Compound & Space group & System & Theory & Remark & Result \\
\hline
orthorhombic N & Immm & at 6 GPa & rev-vdW-DF2 & - & volume per atom 13 Å^3/atom \\
rhombohedral ordered In0.2Ga0.8P0.2As0.8 & R3m & ε_biax = +1.5% in the (0001) plane, all other strains zero & GFN1-xTB (tight binding) & - & strain energy per atom 4.542 meV per atom; average in-plane normal stress (+ tensile, − compressive) 1.952 GPa \\
monoclinic Sc2InN3 & C2/c & - & DFT-r2SCAN & - & calculated band gap Eg 1.8 eV \\
CaZrPt2Sn & I-4m2 & - & DFT-r2SCAN & - & average DOS within approximately ±0.2 eV of the Fermi level 0.568 states/eV per atom \\
MnPd5 & Cmmm & - & DFT-HSE06 & - & average DOS within approximately ±0.2 eV of the Fermi level 0.399 states/eV per atom; spin polarization near the Fermi level -47.11 %; largest local magnetic moment (spin contribution) 4.451 μB \\
hexagonal KIrO2 & P63/mmc & - & DFT (LDA) & - & electron effective mass 1.10 mₑ \\
SrCaS2 & R-3m & - & DFT (LDA) & - & volume per atom 24 Å^3/atom \\
tetragonal Be2CuAlS4 & I-42m & - & PET-MAD-S 1.6 (machine-learned potential) & without LO-TO splitting & highest phonon wavenumber at q = 0 (without LO–TO splitting) 566 cm^-1 \\